Calculated properties

crystal	system	functional	remark	result
InCl3⁻ formation through loss of neutral NH3 in DEA to gaseous InCl3(NH3)	-	ωB97M-V//ωB97X-D3(BJ)	not checked against measurements	thermochemical threshold E_th(0 K) -1.19 eV
rutile TiO2	(100) film clamped to the lattice of RhO2, space group Pnn2	GGA-PBEsol	not checked against measurements	strain energy relative to the unstrained cell 65.4 meV per formula unit; in-plane stress (σ_xx + σ_yy)/2 (tensile positive) 4.4 GPa; imposed in-plane lattice strain via the basal cell edge (+ = tensile) -2.74 %; in-plane film strain due to the mismatch in c (positive if tensile) 4.78 %
H-terminated Si(110) (one H per top-layer Si atom)	reaction Si-H* + PH2(tBu) → Si-PH(tBu)* + H2 (PH2(tBu) = (tert-butyl)phosphine), in-plane cell area 1.25 nm²	HSE06-D3(BJ)//r2SCAN+rVV10	not checked against measurements	E(adsorbed products) − E(separated reactants) -0.44 eV; reaction energy between isolated reactants and isolated products -0.36 eV; desorption energy of the gaseous by-product 0.08 eV
interstitial O near the interfaces of HfO2 over SiO2 on Si(001)	SiO2/Si(001) interface 1 (upper Si face), 1.1 Å into the a-SiO2, bound to 2 Si in the 0 charge state and 2 Si in the -2 state	HSE	one site in one model; the defect moves or rebonds away from this site	spin-only total magnetic moment of the supercell, charge state 0 0.00 μ_B; shortest bond length of the O atom, to Si, charge state 0 1.619 angstrom; IAO charge of the O atom, charge state 0 -0.92 e
quartz-type germanium dioxide	Y atom occupying a Ge lattice site, Δμ_i = 0 for all elements, relative to the elemental phases	rev-vdW-DF2 with HSE06 band edges	not converged with the cell's size; not checked against measurements	E_form (E_F at midgap) -2.43 eV; defect charge state q (E_F at midgap) -1 e
α-cristobalite SiO2(101) with 4.9 single silanols per nm²	C atom (in C16H36MgN4; bonded to 3 H and C; C-C 1.50 Å; one of 2 alike) of reacted bis(N,N'-diisopropylacetamidinato)magnesium (turned into C16H36MgN4 (with H2 from the slab, on O)), coverage 0.61 per nm²	HSE06 ΔSCF on r2SCAN+rVV10 geometries	not checked against measurements; other products may be lower	core-level C 1s binding-energy shift (relative to C bonded to 3 H and C in gaseous Mg(iPr-amd)2, 1.51 Å from its heavy neighbour) 1.14 eV
gas-phase atomization of SiO to Si + O	-	CCSD(T)//ωB97X-D3(BJ)	not checked against measurements	bond strength (BDE, 0 K) 8.12 eV
the gas-phase dissociative electron attachment e⁻ + CH2FCHF2 → CHF2 + CH2F⁻	parent molecule: 1,1,2-trifluoroethane	ωB97M-V//ωB97X-D3(BJ)	not checked against measurements	thermochemical threshold E_th(0 K) 3.79 eV
CO_ads → C_ads + O_ads on Ir(211) (O precoverage 3.7 nm⁻²)	slab cell with a surface area of 1.09 nm²	harmonic transition-state theory on RPBE//rev-vdW-DF2	-	log10 of the rate constant of the forward reaction in s⁻¹ at 200 °C -20.0; log10 of the rate constant of the forward reaction in s⁻¹ at 300 °C -14.5; log10 of the rate constant of the forward reaction in s⁻¹ at 400 °C -10.6; log10 of the backward rate constant in site⁻¹ s⁻¹ at 300 °C and unit coverages 5.5; log10 of the reactive sticking probability at 300 °C, assuming no blocking by the layer -17.0
In-doped 3C-SiC (F-43m, 7.6×10²⁰ cm⁻³, 1.56% of Si sites substituted)	without spin-orbit coupling, periodic arrangement of neutral dopant atoms, undoped bulk r2SCAN cell dimensions	r²SCAN	not checked against measurements; its carriers are neither clearly free nor bound; the valence band edge is ill-defined	calculated average energy above E_v of the dopant-induced gap band in the minority-spin channel 0.15 eV; calculated onset of the impurity band in the gap (minority spin, VBM set to zero) 0.03 eV; calculated top of the minority-spin in-gap impurity band relative to the VBM 0.25 eV; filling fraction of the minority-spin dopant-induced band in the bandgap 54 %; proportion of the impurity-induced minority-spin gap states residing on indium 12 %; total projected weight on In's neighbors of the in-gap impurity states in the minority spin channel 28 %
an isolated pair of neutral Se and Ta atoms	lowest electronic state found, relative to the separate atoms	scalar-relativistic PBE0	not checked against measurements	pair interaction energy at an interatomic distance of 0.35 Å 8517.0 eV; pair interaction energy at an interatomic distance of 0.4 Å 5787.8 eV; pair interaction energy at an interatomic distance of 0.45 Å 4071.8 eV; pair interaction energy at an interatomic distance of 0.5 Å 2928.4 eV; pair interaction energy at an interatomic distance of 0.6 Å 1537.7 eV; pair interaction energy at an interatomic distance of 0.7 Å 848.2 eV
aqueous conversion of [Mn(C2H3O2)(H2O)4]⁺ (distorted octahedral, sextet, ligand bound by 2 carboxyl O) to [Mn(C2H3O2)(H2O)5]⁺ (octahedral, sextet, ligand bound by 1 carboxyl O)	balanced by liquid water; ligand, in any protonation state: acetate	PBE0-D3(BJ)/SMD//B3LYP-D4 with no outer waters	not checked against measurements	standard free energy change ΔG° at 25 °C 2.6 kJ/mol
amorphous mixed oxide of indium, gallium and zinc in the atomic proportions 3:1:2	O atom (bonded to 4 Zn; 3.43 Å from the defect) at an O vacancy (charge 0; the missing O was bonded to 2 In and 2 Zn; nearest metals Zn at 1.7 Å, In at 2.0 Å, Zn at 2.3 Å, In at 2.5 Å and In at 3.2 Å)	LAK on r2SCAN geometries	such values missed their lab check; a learned potential made the glass; it may ionize in a larger cell	NQCC C_Q for ¹⁷O -2.38 MHz
surface-bound NiI on silicon-terminated NiSi2(111)	-	rev-vdW-DF2	-	net atoms-in-molecules (AIM) charge of the adsorbate -0.52 e; work-function difference between the surface with and without the adsorbate, one adsorbate per 1.15 nm² 0.12 eV; maximum harmonic vibrational wavenumber of the adsorbate 228 cm⁻¹
bare, unpassivated (100) TiN	Si atom (bonded to C and 3 Cl, and to N of the surface) of intact adsorbed Si(nPr)Cl3, adsorption density 0.86 nm⁻²	PBEsol ΔSCF on r2SCAN+rVV10 geometries	its lab check passed, but had no case like this; at best metastable, as a reacted form is lower; a bond of the surface opens	Fermi-referenced Si 2p3/2 XPS binding energy calibrated to a single measured peak 102.29 eV
oxygen interstitial in low-density a-InGaZnO4 with a density of 4.75 g cm⁻³	charge 0, as a peroxide ion, with O bonded to Ga at 1.94 Å, Zn at 2.21 Å, and O bonded to Ga at 2.05 Å, In at 2.21 Å	r²SCAN	a learned potential made the glass	O–O bond length 1.488 angstrom; harmonic wavenumber of the highest localised defect vibration (host immobilised) 870 cm⁻¹; average Bader effective charge of the O in question -0.72 e